Formula  Symmetry  System  Functional  Remark  Binding energy of one added Sb atom [eV]
B3Co10Ga  Fm-3m  Sb_i defect  r²SCAN  with one Ga atom pushed out of its site, with the framework broken  0.73